Calculated properties

[GLLB-SC] LiNbO2 (P63/mmc, No. 194): computed Eg,dir − Eg (GLLB-SC) = 0.00 eV
[GLLB-SC] Al3LiSe14Y6 (P3, No. 143): computed Eg,dir − Eg (GLLB-SC) = 0.18 eV
[GLLB-SC] KNaZnIn2O5 (P3m1): computed Eg,dir − Eg (GLLB-SC) = 0.00 eV
[GLLB-SC] CsHgSb (I4/mmm): computed Eg,dir − Eg (GLLB-SC) = 0.40 eV
[GLLB-SC] Al2GeO9Ti2 (C2/c, No. 15): computed Eg,dir − Eg (GLLB-SC) = 0.15 eV
[GLLB-SC] RhSbSe (P213, No. 198): computed Eg,dir − Eg (GLLB-SC) = 0.34 eV